Ta₃W₂Ru [Cmm2, No. 35] by MACE-MPA-0 (machine-learned potential) → cell volume per atom 16.7 Å³ per atom